{"formula": "ScFeOs2", "sg": "Fm-3m, no. 225", "xc": "DFT (r2SCAN)", "ΔH_f [eV per atom]": 0.0}
{"formula": "YMn3Au2", "sg": "P6/mmm, no. 191", "xc": "DFT (r2SCAN)", "ΔH_f [eV per atom]": -0.4}
{"formula": "Na3ZnSn(PO4)3", "sg": "Cc, no. 9", "xc": "hybrid DFT (HSE06)", "ΔH_f [eV per atom]": -2.2}
{"formula": "BaCa2P2", "sg": "P-3m1, no. 164", "xc": "r2SCAN+rVV10", "ΔH_f [eV per atom]": -1.4}
{"formula": "Nb6Sb2H", "sg": "P-4m2, no. 115", "xc": "DFT (r2SCAN)", "ΔH_f [eV per atom]": -0.3}
{"formula": "YRu3P4", "sg": "P21/m, no. 11", "xc": "r2SCAN+rVV10", "ΔH_f [eV per atom]": -0.9}
{"formula": "CrVF7", "sg": "Imma, no. 74", "xc": "r2SCAN+U+rVV10", "ΔH_f [eV per atom]": -3.0}
{"formula": "Mg3ZrO5", "sg": "C2/m, no. 12", "case": "no spin", "xc": "DFT (r2SCAN)", "ΔH_f [eV per atom]": -3.1}